DFT results

AuCuSn2(11-20) surface (P-3m1, trigonal), t_film = 4.3 Å / DFT (PBEsol) / near-Fermi-level density of states (DOS, window half-width ≈ 0.2 eV) 0.505 states/eV per atom
CoNiSi2 (Pmc21), (110) surface, 8.2 Å film / r2SCAN meta-GGA / near-Fermi-level density of states (DOS, window half-width ≈ 0.2 eV) 0.387 states/eV per atom
Ca2Au2Pb (P4/mbm), (100) surface, 7.9 Å film / DFT-LDA (remark: doubtful) / near-Fermi-level density of states (DOS, window half-width ≈ 0.2 eV) 0.556 states/eV per atom
TiTaCN(11-20) surface (R3m, rhombohedral), t_film = 6.1 Å / DFT (PBE) / near-Fermi-level density of states (DOS, window half-width ≈ 0.2 eV) 0.414 states/eV per atom
Ta2BP (R-3m), (11-20) surface, 6.7 Å film / r²SCAN+rVV10 / near-Fermi-level density of states (DOS, window half-width ≈ 0.2 eV) 0.463 states/eV per atom
WP (tungsten phosphide), thin film exposing the (100) face, film thickness ~8 Å / rSCAN / near-Fermi-level density of states (DOS, window half-width ≈ 0.2 eV) 0.499 states/eV per atom
PdNiGaAs(010) surface (Pmn21, orthorhombic), t_film = 11.3 Å / r2SCAN meta-GGA / near-Fermi-level density of states (DOS, window half-width ≈ 0.2 eV) 0.460 states/eV per atom
IrPdSi2(100) surface (Pmn21, orthorhombic), t_film = 8.7 Å / DFT (PBEsol) / near-Fermi-level density of states (DOS, window half-width ≈ 0.2 eV) 0.413 states/eV per atom
Ta2NbCN2(010) surface (Amm2, orthorhombic), t_film = 4.6 Å / DFT-LDA / near-Fermi-level density of states (DOS, window half-width ≈ 0.2 eV) 1.066 states/eV per atom
HfTiN(100) surface (Pmn21, orthorhombic), t_film = 7.8 Å / AM05 / near-Fermi-level density of states (DOS, window half-width ≈ 0.2 eV) 0.771 states/eV per atom
ZrTiSi2 (Pmc21), (010) surface, 10.3 Å film / BLYP / near-Fermi-level density of states (DOS, window half-width ≈ 0.2 eV) 0.719 states/eV per atom
Fe2CoO3(001) surface (I4/mmm, tetragonal), t_film = 12.6 Å / DFT (PBEsol) (remark: doubtful) / near-Fermi-level density of states (DOS, window half-width ≈ 0.2 eV) 0.644 states/eV per atom / near-EF spin polarization -90.99 %
Hf2ZrMoPb2 (Immm, orthorhombic) / AM05 / near-Fermi-level density of states (DOS, window half-width ≈ 0.2 eV) 0.516 states/eV per atom
VPt3Se8 (P-3m1), sheet, 1 layer / PW91 / near-Fermi-level density of states (DOS, window half-width ≈ 0.2 eV) 0.323 states/eV per atom / near-EF spin polarization 79.26 % / largest on-site spin moment 1.178 μB
Pt3NiSi4(010) surface (P21/m, monoclinic), t_film = 3.5 Å / r²SCAN+rVV10 / near-Fermi-level density of states (DOS, window half-width ≈ 0.2 eV) 0.363 states/eV per atom
CaBi2(010) surface (Cmcm, orthorhombic), t_film = 8.4 Å / DFT-LDA (remark: doubtful) / near-Fermi-level density of states (DOS, window half-width ≈ 0.2 eV) 0.288 states/eV per atom
hcp Y (P63/mmc), (11-20) surface, 5.4 Å film / rev-vdW-DF2 / near-Fermi-level density of states (DOS, window half-width ≈ 0.2 eV) 2.099 states/eV per atom
SrCu2Sb2 (P4/nmm), (110) surface, 9.0 Å film / r2SCAN meta-GGA / near-Fermi-level density of states (DOS, window half-width ≈ 0.2 eV) 0.420 states/eV per atom
L12 ScIn3(111) surface, t_film = 7.7 Å / DFT-LDA (remark: doubtful) / near-Fermi-level density of states (DOS, window half-width ≈ 0.2 eV) 0.687 states/eV per atom
Ta (Im-3m), (110) surface, 7.0 Å film / RPBE / near-Fermi-level density of states (DOS, window half-width ≈ 0.2 eV) 1.296 states/eV per atom
SnPtSe4 (C2/m) / PBE+D3(BJ) / near-Fermi-level density of states (DOS, window half-width ≈ 0.2 eV) 0.133 states/eV per atom
Al3Co(111) surface (Pm-3m, cubic), t_film = 10.8 Å / r2SCAN meta-GGA / near-Fermi-level density of states (DOS, window half-width ≈ 0.2 eV) 0.444 states/eV per atom
Sr2N (strontium subnitride) (R-3m, rhombohedral), (11-20) surface plane, t_film = 9.5 Å / DFT (PBE) / near-Fermi-level density of states (DOS, window half-width ≈ 0.2 eV) 0.392 states/eV per atom
Li2AgSn (Fm-3m, cubic) / revPBE / near-Fermi-level density of states (DOS, window half-width ≈ 0.2 eV) 0.267 states/eV per atom / mean Fermi speed 11.16 10⁵ m/s
NiIn4(110) surface (Ccce, orthorhombic), t_film = 8.2 Å / DFT (PBEsol) (remark: doubtful) / near-Fermi-level density of states (DOS, window half-width ≈ 0.2 eV) 0.526 states/eV per atom
AgIn (P-6m2, hexagonal) / DFT (PBE) / near-Fermi-level density of states (DOS, window half-width ≈ 0.2 eV) 0.282 states/eV per atom / mean Fermi speed 11.29 10⁵ m/s
HfZrSi2(100) surface (P21/m, monoclinic), t_film = 10.6 Å / DFT (PBE) / near-Fermi-level density of states (DOS, window half-width ≈ 0.2 eV) 0.531 states/eV per atom
CoAuSi2(100) surface (Pmn21, orthorhombic), t_film = 3.5 Å / vdW-DF-cx (remark: doubtful) / near-Fermi-level density of states (DOS, window half-width ≈ 0.2 eV) 0.408 states/eV per atom
TaC (tantalum carbide), thin film exposing the (11-20) face, ca. 8 Å thick, outermost tantalum exchanged for tungsten / DFT (PBEsol) / near-Fermi-level density of states (DOS, window half-width ≈ 0.2 eV) 0.598 states/eV per atom
Ti (titanium), thin film exposing the (10-10) face, ca. 11 Å thick, outermost titanium exchanged for tantalum / DFT (PBE) / near-Fermi-level density of states (DOS, window half-width ≈ 0.2 eV) 1.291 states/eV per atom
hcp copper(0001) surface (P63/mmc, hexagonal), t_film = 10.5 Å / vdW-DF-cx (remark: doubtful) / near-Fermi-level density of states (DOS, window half-width ≈ 0.2 eV) 0.355 states/eV per atom
In2SbBi (P4mm), sheet, 2 layers / PBE+D3(BJ) (remark: doubtful) / near-Fermi-level density of states (DOS, window half-width ≈ 0.2 eV) 0.255 states/eV per atom